r2SCAN+rVV10 predicts that the band of the antisymmetric C-H stretch of CH3 bonded to C (4 modes per cell) at the reacting site before the step O-H* + (O)2Hf(NEtMe)2* → (O)3Hf(NEtMe)* + HNEtMe (earlier: Hf(NEtMe)4 binds at O-H and loses NEtMe as HNEtMe, then the grafted group loses NEtMe as HNEtMe to another O-H) on SiO2 (amorphous, surface OH: 4.1 nm⁻²) (1.5 nm² per periodic cell) (remark: such values missed their lab check in r2SCAN+rVV10; one small patch, and a learned potential made the glass) has a harmonic vibrational frequency of the band's lowest mode of 3073 1/cm, a harmonic wavenumber of the highest mode in the band of 3117 1/cm, a harmonic wavenumber for polarization perpendicular to the surface of 3108 1/cm and a harmonic vibrational wavenumber for polarisation in the surface plane of 3099 1/cm.